melt-quenched amorphous InGaZnO4 (quench rate 270 K/ps), O atom (bonded to 1 In, 1 Ga and 2 Zn at 1.84 to 2.16 Å), quenched sample no. 5, free of defects by DFT-r2SCAN (remark: such values missed their lab check; a learned potential made the glass) → ¹⁷O quadrupolar coupling constant C_Q -2.60 MHz, quadrupole asymmetry parameter η 0.46
amorphous InGaO_x (In/Ga = 1/1), O atom (bonded to 1 In and 2 Ga; 3.23 Å from the defect) at an O vacancy (charge 0; the missing O was bonded to 2 In and 1 Ga; nearest metals In at 1.8 Å, In at 2.3 Å, Ga at 3.0 Å, Ga at 3.1 Å and Ga at 3.3 Å) by DFT-r2SCAN (remark: such values missed their lab check; a learned potential made the glass; the sign means little, as η is near 1) → ¹⁷O quadrupolar coupling constant C_Q 4.64 MHz, quadrupole asymmetry parameter η 0.93